First-principles data

Formula	Symmetry	Case	Theory	Remark	Result
α-aluminum oxide	R-3c, rhombohedral	K substituting for Al	r2SCAN with HSE06 band edges + a polaron self-interaction correction	such peaks were too low in GaN	vertical emission energy for radiative electron capture by the -1 state 3.58 eV
the reaction Ti(CH3CH(CH3)O)(CH3C(CH3)O)* → Ti(CH3CH(CH3)O)* + CH3C(CH3)O* on Al-terminated γ-TiAl(110)	-	-	rev-vdW-DF2	-	titanium-oxygen distance in the activated complex (bond being broken) 2.84 angstrom; ν‡ (magnitude of the imaginary frequency, fixed slab) 92 cm⁻¹; net atomic Bader charges summed over the adsorbate in the transition state -1.57 e; zero-point energy correction to the forward activation energy -0.06 eV
Si(OH)F2-OSiH3 + NH2OH(aq) (Si–O cleavage, attack via the etchant's O, SiO2 cluster model)	-	3 additional explicit water molecules, 1 M etchant, associative mechanism	LC-ωPBE-D3(BJ)/SMD//B3LYP-D4	this method missed its lab check; the change with temperature is unreliable	log₁₀(k_TST/s⁻¹) per bond (80 °C, [etchant] = 1 M) 3.2
m-hafnia	-	Hf self-interstitial, overall spin moment 0 μB when the defect charge is +2, 1 μB when it is +1	HSE06 + one-dimensional multiphonon theory	a lower electronic state was found; near or past the s-wave limit, so it only shows fast capture; such values missed their lab check badly, and real capture can be far faster	direct non-radiative multiphonon capture cross-section for electrons at 300 K, defect initially in charge state +2 1.7e-14 cm²; direct non-radiative multiphonon capture cross-section for electrons at 150 K, defect initially in charge state +2 1.6e-14 cm²; direct non-radiative multiphonon capture cross-section for electrons at 450 K, defect initially in charge state +2 2.1e-14 cm²; nonradiative electron capture coefficient at 300 K, direct multiphonon emission, for a center initially in charge state +2 1.6e-07 cm³/s; activation energy of the electron capture cross-section near 300 K, charge state +2 0.01 eV
gas-phase reaction SeCl(NiPr2) → SeCl + NiPr2	-	-	a collision-limit estimate on ωB97M-V//PBE0-D3(BJ)	not checked against measurements	upper limit of log10 k∞ (k∞ in s⁻¹) at 200 °C -5.7; upper limit of log10 k∞ (k∞ in s⁻¹) at 300 °C -1.4; upper limit of log10 k∞ (k∞ in s⁻¹) at 400 °C 1.6
abstraction reaction MoCl5 + CH3 → MoCl4 + CH3Cl in the gas phase	-	-	ωB97X-D3(BJ)	-	molar reaction entropy Δ_rS at T = 298 K and p = 1 bar 2.7 J/(mol K); ΔZPVE from reactants to products 17.0 kJ/mol
Ir(111) surface with a 1/4 ML (2×2) oxygen overlayer in fcc hollow sites	-	O atom (bonded to Ru, and to Ir of the surface; one of 3 alike) of intact adsorbed RuO4, coverage = 0.98/nm2	r2SCAN ΔSCF on r2SCAN+rVV10 geometries	its lab check passed, but had no case like this; a bond of the surface opens	O 1s BE (vs. E_F, one-point calibration to experiment) 529.59 eV
the reaction AlH2(hfac)* → AlH2* + hfac* on Rh(111)	-	hfac: hexafluoroacetylacetonate	r2SCAN+rVV10//rev-vdW-DF2	the same calculation in rev-vdW-DF2 missed its lab check; only an estimate, as no saddle converged; the slab's lower magnetic state isn't used	activation energy from the adsorbed reactant 1.27 eV; TS energy vs. gas-phase reactant -2.67 eV
gas-phase dissociative ionization e⁻ + Si(iBu)F2 → SiF2⁺ + iBu + 2 e⁻	-	-	ωB97M-V//ωB97X-D3(BJ)	not checked against measurements	thermochemical reaction threshold ΔE(0 K) 12.29 eV
gaseous Pt(C5Me5)Me3	-	-	PBE0-D3(BJ)	-	shortest Pt-C distance, centre to ligand 2.054 angstrom; max. Pt-C bond length (central atom to ligand) 2.294 angstrom; intrinsic atomic orbital (IAO) charge of the central Pt atom 1.03 e; Bader partial charge on the Pt centre 0.53 e
gaseous SnEtCl	-	name: chloro(ethyl)tin	ωB97M-V//ωB97X-D3(BJ)	not checked against measurements	vertical IE 8.49 eV; adiabatic ionization energy 8.12 eV; EA (vertical) 1.05 eV; adiabatic electron affinity EA_ad 1.23 eV; VDE of the anion 1.31 eV
P21/c monoclinic phase of Hf0.5Zr0.5O2 with Cr dopants at 6.25% of cation sites and charge-neutralizing O vacancies at 1.56% of sites	-	unstressed, disorder represented by a single Hf15Zr15Cr2O63 quasirandom cell	HSE06	not checked against measurements	calculated E_gap (counting any defect levels) 4.08 eV
4H-silicon carbide	P6_3mc, hexagonal	F substituting for C, quasi-cubic C site, spin moment 1 μB in charge state +2 and 0 μB in charge state +1	HSE06	one charge is never the lowest (negative U); such values missed their lab check	reorganization energy in charge state +2, from the optimized geometry of charge state +1 1.06 eV; Huang–Rhys S of the final charge state +2 after a vertical transition at the geometry of charge state +1 38; effective phonon frequency ħΩ for charge state +2 in the +2/+1 configuration coordinate diagram 26 meV; reorganization energy in charge state +1, from the optimized geometry of charge state +2 0.72 eV; Huang–Rhys S of the final charge state +1 after a vertical transition at the geometry of charge state +2 20; effective phonon frequency ħΩ for charge state +1 in the +2/+1 configuration coordinate diagram 33 meV
hexagonal cadmium	P6_3/mmc, hexagonal	shear displacement of 1/3[2-1-10] across the (0001) slip plane	r2SCAN	not checked against measurements	γ_usf with in-plane atomic positions held fixed and relaxation along the plane normal 141 mJ/m²; fraction of the full slip at which the generalized stacking fault energy peaks, relaxed only along the normal 0.5; theoretical shear strength from the maximum slope of the γ-surface slip path, with relaxation only perpendicular to the slip plane 1.53 GPa
monolayer of In2Se3 based on the α-In2Se3 structure	-	at -4% biaxial strain, in a form with sixfold metals and the middle anion moved towards a lower metal, on the polar form's lattice	r2SCAN	not checked against measurements	total energy minus that of the polar structure -45.50 meV per 5-atom cell
pristine W(110)	-	bis(cyclopentadienyl)dimethylhafnium adsorbed on a full inhibitor layer of trimethoxy(propyl)silane (bound by Si(nPr)(OMe)3 → SiC5H13O2* + CH2O* + ½ H2; 2.0 per nm²), less one molecule per cell,, supercell area of 1.48 nm²	optB88-vdW//r2SCAN+rVV10	not checked against measurements; the reference layer relaxed to a lower form	ΔE_ads for the molecularly adsorbed state (negative = stable) -1.56 eV
the gas-phase reaction SiMe3(OSiH3) → SiMe3 + OSiH3	-	-	PBE0-D3(BJ)	-	Si-O bond distance to the departing ligand in the reactant complex 1.653 angstrom; overall Wiberg-Mayer bond order between the leaving ligand and the rest of the complex 0.76; relaxed force constant of the breaking bond 424 N/m; QTAIM charge of the leaving ligand in the reactant -0.85 e; vertical electronic dissociation energy (unrelaxed fragments) 558 kJ/mol
freestanding Hf0.5Zr0.5O2 membrane with (101) faces and 5 cation layers, derived from the tetragonal P42/nmc polymorph	-	indexed using lattice parameters 3.6, 3.6 and 5.2 Å, alternating planes of hafnium and zirconium, uptake of 1 HF per 45 Å² cell on each face	r2SCAN on r2SCAN+rVV10 geometries	not checked against measurements	γ_surf (mean of both faces, relative to the crystal and free HF at 0 K) 0.44 J/m²; ΔE vs. bulk m-phase (P21/c) and free HF at 0 K 238.8 meV per cation; parent bulk phase energy with the monoclinic (P21/c) bulk set to zero 114.1 meV per cation; [E(slab + n HF) − E(bare slab) − n E(HF)]/n -2.344 eV
the fourth transition state in the aqueous cleavage of the Si-N bond of Si(NH2)3-NHSi(OH)3 (a cluster model of silicon nitride) by acid hydrolysis with H3O⁺	-	3 further explicit waters, etchant at 1 mol/L, associative path; at this point: 3 H transfers	B3LYP-D4/C-PCM	-	Si-N bond distance (bond to the leaving group) 1.782 angstrom; magnitude of the imaginary wavenumber 464 cm⁻¹
the reaction Al(CH2CHCH2)(C2H5)2* → Al(C2H5)2* + CH2CHCH2* on Al/Ni-terminated NiAl(110)	-	-	rev-vdW-DF2	this method puts whole depositions too far uphill	reaction energy at infinite separation of the adsorbed species -0.17 eV
the reaction Ru(C2H4)Cp(CO)2* → RuCp(CO)2* + C2H4* on Ru(10-11)	-	-	rev-vdW-DF2	DFT didn't follow the whole path	ruthenium-carbon distance in the activated complex (bond being broken) 2.11 angstrom; ν‡ (magnitude of the imaginary frequency, fixed slab) 179 cm⁻¹; net atomic Bader charges summed over the adsorbate in the transition state -1.18 e; zero-point energy correction to the forward activation energy -0.12 eV
2H-tungsten disulfide	-	B substituting for W, Δμ_i = 0 for all elements, relative to the elemental phases	HSE06	a hybrid suits this metal reservoir poorly; not checked against measurements	ΔH_f (E_F = E_VBM + E_g/2) 5.20 eV; equilibrium charge state for a mid-gap Fermi level -1 e; defect formation energy of the 0 charge state for E_F at the valence band edge 5.65 eV; defect formation energy of the -1 charge state for E_F at the valence band edge 5.99 eV; defect formation energy of the -2 charge state for E_F at the valence band edge 7.12 eV
anatase titanium dioxide	-	Fe substituting for Ti, charge -2, spin 2, about D2d symmetry, nucleus: O with 2 Ti at 1.83 to 1.91 Å and 1 Fe at 2.04 Å, 2.04 Å from the atom with the most spin, mean of 4 alike	HSE06	-	Fermi contact hyperfine coupling a_iso of ¹⁷O -12.9 MHz; A_dip(¹⁷O) (A∥ = A_iso + 2A_dip) -1.16 MHz; ¹⁷O quadrupole coupling constant -0.70 MHz; asymmetry parameter of the electric-field-gradient (EFG) tensor 0.06; site spin magnetisation (Voronoi-cell integration) 0.038 electrons; s-orbital spin population in the atom's PAW sphere 0.006 electrons
Ti adatom, Se side, on free-standing monolayer Janus 2H-WSSe	-	-	HSE06	-	thermodynamically stable charge state with the Fermi level at mid-gap 1 e; most positive stable charge state 1 e; lowest thermodynamically stable charge state 0.00 e